First-principles data

At the scalar-relativistic CCSD(T) level, a free pair of neutral bromine atoms (lowest electronic state found, relative to the separated-atom limit) (remark: not checked against measurements) shows an interaction energy (0.6 Å apart) of 1099.5 eV, an interaction energy (0.7 Å apart) of 614.9 eV, an interaction energy (0.8 Å apart) of 368.9 eV, an interaction energy (0.9 Å apart) of 234.6 eV, an interaction energy (1 Å apart) of 154.2 eV and an interaction energy (1.1 Å apart) of 102.2 eV.
At the scalar-relativistic LDA level, an isolated pair of neutral Si and Kr atoms (lowest electronic state found, relative to the separate atoms) (remark: not checked against measurements) shows an interaction energy (1.1 Å apart) of 71.19 eV, an interaction energy (1.2 Å apart) of 48.40 eV, an interaction energy (1.3 Å apart) of 32.57 eV, an interaction energy (1.4 Å apart) of 21.76 eV, an interaction energy (1.5 Å apart) of 14.46 eV and an interaction energy (1.6 Å apart) of 9.552 eV.
According to scalar-relativistic CCSD(T), an isolated pair of neutral Ar and W atoms (lowest electronic state found, relative to the separate atoms) (remark: not checked against measurements) has an interaction energy (0.4 Å apart) of 3563.3 eV, an interaction energy (0.45 Å apart) of 2502.5 eV, an interaction energy (0.5 Å apart) of 1793.7 eV, an interaction energy (0.6 Å apart) of 989.6 eV, an interaction energy (0.7 Å apart) of 586.8 eV and an interaction energy (0.8 Å apart) of 358.2 eV.
According to scalar-relativistic LDA, an isolated neutral K–Sc atom pair (lowest electronic state found, relative to the separated-atom limit) (remark: not checked against measurements) has an interaction energy (0.5 Å apart) of 868.2 eV, an interaction energy (0.6 Å apart) of 523.9 eV, an interaction energy (0.7 Å apart) of 326.6 eV, an interaction energy (0.8 Å apart) of 200.4 eV, an interaction energy (0.9 Å apart) of 125.4 eV and an interaction energy (1 Å apart) of 84.26 eV.
At the scalar-relativistic Hartree-Fock level, an isolated pair of neutral B and Ne atoms (lowest electronic state found, relative to the separate atoms) (remark: not checked against measurements) shows an interaction energy (0.6 Å apart) of 87.85 eV, an interaction energy (0.7 Å apart) of 48.97 eV, an interaction energy (0.8 Å apart) of 28.41 eV, an interaction energy (0.9 Å apart) of 17.02 eV, an interaction energy (1 Å apart) of 10.71 eV and an interaction energy (1.1 Å apart) of 7.156 eV.
According to scalar-relativistic ωB97M-V, an isolated neutral C–Mg atom pair (lowest electronic state found, relative to the separated-atom limit) (remark: not checked against measurements) has an interaction energy (0.07 Å apart) of 9410.0 eV, an interaction energy (0.1 Å apart) of 5603.6 eV, an interaction energy (0.125 Å apart) of 3934.1 eV, an interaction energy (0.15 Å apart) of 2897.3 eV, an interaction energy (0.2 Å apart) of 1751.3 eV and an interaction energy (0.25 Å apart) of 1165.8 eV.
At the scalar-relativistic PBE0 level, an isolated neutral P–Fe atom pair (lowest electronic state found, relative to the separated-atom limit) (remark: not checked against measurements) shows an interaction energy (0.2 Å apart) of 7475.1 eV, an interaction energy (0.25 Å apart) of 4761.7 eV, an interaction energy (0.3 Å apart) of 3112.4 eV, an interaction energy (0.35 Å apart) of 2109.6 eV, an interaction energy (0.4 Å apart) of 1478.8 eV and an interaction energy (0.45 Å apart) of 1062.6 eV.
According to scalar-relativistic Hartree-Fock, an isolated pair of neutral Zn and Kr atoms (lowest electronic state found, relative to the separate atoms) (remark: not checked against measurements) has an interaction energy (3.25 Å apart) of 0.232 eV and an interaction energy (3.5 Å apart) of 0.130 eV.
According to scalar-relativistic r²SCAN, an isolated neutral Br–Bi atom pair (lowest electronic state found, relative to the separated-atom limit) (remark: not checked against measurements) has an interaction energy (0.8 Å apart) of 672.2 eV, an interaction energy (0.9 Å apart) of 416.3 eV and an interaction energy (1 Å apart) of 263.4 eV.
At the scalar-relativistic CCSD(T) level, an isolated neutral Cs–Bi atom pair (lowest electronic state found, relative to the separated-atom limit) (remark: not checked against measurements) shows an interaction energy (0.45 Å apart) of 6738.2 eV, an interaction energy (0.5 Å apart) of 4917.3 eV, an interaction energy (0.6 Å apart) of 2752.6 eV, an interaction energy (0.7 Å apart) of 1616.2 eV, an interaction energy (0.8 Å apart) of 1002.9 eV and an interaction energy (0.9 Å apart) of 637.5 eV.
According to scalar-relativistic CCSD(T), an isolated pair of neutral Te and Lu atoms (lowest electronic state found, relative to the separate atoms) (remark: not checked against measurements) has an interaction energy (1.2 Å apart) of 123.6 eV, an interaction energy (1.3 Å apart) of 82.51 eV, an interaction energy (1.4 Å apart) of 55.23 eV, an interaction energy (1.5 Å apart) of 37.26 eV, an interaction energy (1.6 Å apart) of 24.82 eV and an interaction energy (1.8 Å apart) of 9.584 eV.
At the scalar-relativistic ωB97M-V level, an isolated pair of neutral Ti and Nb atoms (lowest electronic state found, relative to the separate atoms) (remark: not checked against measurements) shows an interaction energy (2 Å apart) of -1.430 eV.
At the scalar-relativistic CCSD(T) level, a free pair of neutral fluorine atoms (lowest electronic state found, relative to the separated-atom limit) (remark: not checked against measurements) shows an interaction energy (0.07 Å apart) of 10527.2 eV, an interaction energy (0.1 Å apart) of 6252.6 eV, an interaction energy (0.125 Å apart) of 4378.4 eV, an interaction energy (0.15 Å apart) of 3215.7 eV, an interaction energy (0.2 Å apart) of 1933.1 eV and an interaction energy (0.25 Å apart) of 1267.0 eV.
According to scalar-relativistic LDA, a free pair of neutral platinum atoms (lowest electronic state found, relative to the separated-atom limit) (remark: not checked against measurements) has an interaction energy (0.45 Å apart) of 7945.5 eV, an interaction energy (0.5 Å apart) of 5514.9 eV, an interaction energy (0.6 Å apart) of 2832.9 eV, an interaction energy (0.7 Å apart) of 1569.4 eV, an interaction energy (0.8 Å apart) of 905.1 eV and an interaction energy (0.9 Å apart) of 536.5 eV.
According to scalar-relativistic CCSD(T), an isolated neutral P–Se atom pair (lowest electronic state found, relative to the separated-atom limit) (remark: not checked against measurements) has an interaction energy (0.45 Å apart) of 1379.0 eV, an interaction energy (0.5 Å apart) of 1037.8 eV, an interaction energy (0.6 Å apart) of 580.0 eV, an interaction energy (0.7 Å apart) of 336.5 eV, an interaction energy (0.8 Å apart) of 208.6 eV and an interaction energy (0.9 Å apart) of 135.8 eV.
At the scalar-relativistic Hartree-Fock level, an isolated neutral F–Si atom pair (lowest electronic state found, relative to the separated-atom limit) (remark: not checked against measurements) shows an interaction energy (0.1 Å apart) of 9488.7 eV, an interaction energy (0.125 Å apart) of 6666.7 eV, an interaction energy (0.15 Å apart) of 4934.9 eV, an interaction energy (0.2 Å apart) of 2971.4 eV, an interaction energy (0.25 Å apart) of 1901.8 eV and an interaction energy (0.3 Å apart) of 1260.5 eV.
According to scalar-relativistic ωB97M-V, an isolated pair of neutral Kr and Au atoms (lowest electronic state found, relative to the separate atoms) (remark: not checked against measurements) has an interaction energy (0.35 Å apart) of 9699.5 eV, an interaction energy (0.4 Å apart) of 6691.6 eV, an interaction energy (0.45 Å apart) of 4717.6 eV, an interaction energy (0.5 Å apart) of 3353.8 eV, an interaction energy (0.6 Å apart) of 1789.2 eV and an interaction energy (0.7 Å apart) of 1036.2 eV.
According to scalar-relativistic LDA, an isolated neutral As–Sb atom pair (lowest electronic state found, relative to the separated-atom limit) (remark: not checked against measurements) has an interaction energy (2.2 Å apart) of -4.599 eV.
At the scalar-relativistic ωB97M-V level, an isolated neutral As–Re atom pair (lowest electronic state found, relative to the separated-atom limit) (remark: not checked against measurements; lacks spin-orbit coupling, which matters here) shows an interaction energy (1.6 Å apart) of 9.710 eV, an interaction energy (1.8 Å apart) of 1.240 eV, an interaction energy (2 Å apart) of -1.611 eV and an interaction energy (2.2 Å apart) of -2.101 eV.
According to scalar-relativistic Hartree-Fock, an isolated neutral Ga–Sr atom pair (lowest electronic state found, relative to the separated-atom limit) (remark: not checked against measurements) has an interaction energy (2 Å apart) of 4.852 eV, an interaction energy (2.2 Å apart) of 2.496 eV, an interaction energy (2.4 Å apart) of 1.169 eV and an interaction energy (2.6 Å apart) of 0.473 eV.
At the scalar-relativistic MP2 level, an isolated neutral N–Hf atom pair (lowest electronic state found, relative to the separated-atom limit) (remark: not checked against measurements; lacks spin-orbit coupling, which matters here; less sure, as one determinant describes the pair poorly) shows an interaction energy (0.8 Å apart) of 129.6 eV.
According to scalar-relativistic ωB97M-V, a free pair of neutral beryllium atoms (lowest electronic state found, relative to the separated-atom limit) (remark: not checked against measurements) has an interaction energy (0.05 Å apart) of 3515.1 eV, an interaction energy (0.07 Å apart) of 2279.9 eV, an interaction energy (0.1 Å apart) of 1402.4 eV, an interaction energy (0.125 Å apart) of 1019.1 eV, an interaction energy (0.15 Å apart) of 776.7 eV and an interaction energy (0.2 Å apart) of 490.9 eV.
According to scalar-relativistic MP2, an isolated pair of neutral Kr and Mo atoms (lowest electronic state found, relative to the separate atoms) (remark: not checked against measurements) has an interaction energy (1 Å apart) of 195.1 eV, an interaction energy (1.1 Å apart) of 128.1 eV, an interaction energy (1.2 Å apart) of 84.69 eV, an interaction energy (1.3 Å apart) of 57.08 eV, an interaction energy (1.4 Å apart) of 38.81 eV and an interaction energy (1.5 Å apart) of 26.21 eV.
According to scalar-relativistic LDA, an isolated neutral C–Ti atom pair (lowest electronic state found, relative to the separated-atom limit) (remark: not checked against measurements) has an interaction energy (0.8 Å apart) of 55.51 eV, an interaction energy (0.9 Å apart) of 29.05 eV, an interaction energy (1 Å apart) of 13.60 eV, an interaction energy (1.1 Å apart) of 4.716 eV, an interaction energy (1.2 Å apart) of -0.421 eV and an interaction energy (1.3 Å apart) of -3.401 eV.
According to scalar-relativistic MP2, an isolated pair of neutral Al and Cu atoms (lowest electronic state found, relative to the separate atoms) (remark: not checked against measurements) has an interaction energy (0.2 Å apart) of 7202.4 eV, an interaction energy (0.25 Å apart) of 4579.2 eV, an interaction energy (0.3 Å apart) of 2989.3 eV, an interaction energy (0.35 Å apart) of 2023.3 eV, an interaction energy (0.4 Å apart) of 1412.9 eV and an interaction energy (0.45 Å apart) of 1012.3 eV.
According to scalar-relativistic CCSD(T), an isolated neutral Ni–Hf atom pair (lowest electronic state found, relative to the separated-atom limit) (remark: not checked against measurements; less sure, as one determinant describes the pair poorly) has an interaction energy (0.9 Å apart) of 219.2 eV.
At the scalar-relativistic CCSD(T) level, an isolated neutral Cr–Tc atom pair (lowest electronic state found, relative to the separated-atom limit) (remark: not checked against measurements; less sure, as one determinant describes the pair poorly) shows an interaction energy (1.4 Å apart) of 7.292 eV, an interaction energy (1.5 Å apart) of 2.483 eV and an interaction energy (1.6 Å apart) of 0.280 eV.
At the scalar-relativistic ωB97M-V level, an isolated neutral K–Kr atom pair (lowest electronic state found, relative to the separated-atom limit) (remark: not checked against measurements) shows an interaction energy (0.25 Å apart) of 7550.7 eV, an interaction energy (0.3 Å apart) of 4929.3 eV, an interaction energy (0.35 Å apart) of 3413.1 eV, an interaction energy (0.4 Å apart) of 2462.6 eV, an interaction energy (0.45 Å apart) of 1764.8 eV and an interaction energy (0.5 Å apart) of 1280.0 eV.
According to scalar-relativistic LDA, an isolated neutral Cl–La atom pair (lowest electronic state found, relative to the separated-atom limit) (remark: not checked against measurements) has an interaction energy (0.25 Å apart) of 9821.9 eV, an interaction energy (0.3 Å apart) of 6423.0 eV, an interaction energy (0.35 Å apart) of 4316.6 eV, an interaction energy (0.4 Å apart) of 3024.0 eV, an interaction energy (0.45 Å apart) of 2194.4 eV and an interaction energy (0.5 Å apart) of 1635.8 eV.
According to scalar-relativistic CCSD(T), an isolated neutral Mg–Hg atom pair (lowest electronic state found, relative to the separated-atom limit) (remark: not checked against measurements) has an interaction energy (1.2 Å apart) of 55.22 eV, an interaction energy (1.3 Å apart) of 37.19 eV, an interaction energy (1.4 Å apart) of 25.45 eV, an interaction energy (1.5 Å apart) of 17.67 eV, an interaction energy (1.6 Å apart) of 12.41 eV and an interaction energy (1.8 Å apart) of 6.270 eV.
According to scalar-relativistic r²SCAN, an isolated neutral Tc–Pb atom pair (lowest electronic state found, relative to the separated-atom limit) (remark: not checked against measurements; r2SCAN's free Tc atom has a configuration that isn't the lowest in CCSD(T); lacks spin-orbit coupling, which matters here) has an interaction energy (1.1 Å apart) of 192.0 eV, an interaction energy (1.2 Å apart) of 126.9 eV, an interaction energy (1.3 Å apart) of 84.38 eV, an interaction energy (1.4 Å apart) of 56.20 eV, an interaction energy (1.5 Å apart) of 37.44 eV and an interaction energy (1.6 Å apart) of 24.25 eV.
According to scalar-relativistic r²SCAN, an isolated neutral S–Ca atom pair (lowest electronic state found, relative to the separated-atom limit) (remark: not checked against measurements) has an interaction energy (0.45 Å apart) of 995.1 eV, an interaction energy (0.5 Å apart) of 748.3 eV, an interaction energy (0.6 Å apart) of 456.3 eV, an interaction energy (0.7 Å apart) of 299.4 eV, an interaction energy (0.8 Å apart) of 198.0 eV and an interaction energy (0.9 Å apart) of 126.8 eV.